Calculated properties

HSE06 on r2SCAN geometries gives a Ga atom (bonded to 4 O; 3.13 Å from the defect) at an O vacancy holding one H (charge -1; as H on metal; the missing O was bonded to 2 In, 1 Ga and 1 Zn; nearest metals Zn at 1.6 Å, Ga at 2.2 Å, In at 2.4 Å, Ga at 3.1 Å and In at 3.3 Å) in InGaZnO4 in the amorphous state (remark: such values missed their lab check; a learned potential made the glass; metals trap two of the electrons, and in HSE06 such forms are almost never as stable as charge +1) a ⁷¹Ga quadrupolar coupling constant C_Q of 19.5 MHz.